Task: estimate the DFT (r2SCAN) result for the (11-20) surface of BaNbRhO6 (P312) (5.3 Å film).
Answer: net magnetization 0.0 μB/atom

Task: estimate the hybrid DFT (HSE06) result for cubic Nb8Mn5Fe3 intermetallic (Pm-3m).
Answer: net magnetization 0.3 μB/atom

Q: What does SCAN+rVV10 give for orthorhombic V2Fe3Pt3 intermetallic (C222) (remark: doubtful)?
A: The net magnetization is 0.7 μB/atom.

Q: What does r²SCAN+rVV10 give for the (100) surface of tetragonal FeRhCo2 intermetallic (I-4m2) (3.6 Å slab)?
A: The net magnetization is 2.1 μB/atom.

Q: What does DFT (r2SCAN) give for cubic Ta4Co7RuAl4 intermetallic (P-43m)?
A: The net magnetization is 0.4 μB/atom.

Task: estimate the SOGGA result for RhCo3Ni2 (Pm).
Answer: net magnetization 1.2 μB/atom

Q: What does DFT (r2SCAN) give for a film with its surfaces parallel to the (110) planes of Ir2Co intermetallic (around 9 Å thick, {100} surface in the parent cubic setting, substitutional Ni on the outermost Co sites)?
A: The net magnetization is 0.3 μB/atom.

Task: estimate the rVV10 result for orthorhombic PuNiC2 (plutonium nickel carbide) (Amm2).
Answer: net magnetization 1.4 μB/atom

Q: What does hybrid DFT (HSE06) give for the (010) surface of monoclinic AgTl2CrCl6 (silver thallium chromium chloride) (C2/m) (10.3 Å slab)?
A: The net magnetization is 0.3 μB/atom.

Task: estimate the hybrid DFT (HSE06) result for the (001) surface of tetragonal MnGaGe (manganese gallium germanide) (I4/mmm) (17.2 Å slab).
Answer: net magnetization 1.1 μB/atom

Task: estimate the hybrid DFT (HSE06) result for the (010) surface of Fe3Al2 (Fdd2) (6.1 Å film) (remark: doubtful: the cells may differ in a second way, such as a distortion that only some of them made, so their differences needn't come from the stated change).
Answer: net magnetization 1.7 μB/atom

Q: What does HSEsol give for the (100) surface of tetragonal MnAu2Ag intermetallic (I-4m2) (6.0 Å slab)?
A: The net magnetization is 1.2 μB/atom.

Q: What does DFT (PBEsol) give for a (110) film of MgMnAu2 (about 9 Å thick, with Zn for the outermost Mg)?
A: The net magnetization is 1.0 μB/atom.

Q: What does HISS give for the (110) surface of rutile MoO2 (P4_2/mnm) (6.5 Å slab)?
A: The net magnetization is 0.7 μB/atom.

Q: What does DFT (PBEsol) give for the (110) surface of tetragonal Fe3Pd5 intermetallic (P4/mmm) (5.7 Å slab)?
A: The net magnetization is 1.4 μB/atom.

Q: What does DFT (r2SCAN) give for monoclinic Co3In2O8 (cobalt indium oxide) (C2/m)?
A: The net magnetization is 0.1 μB/atom.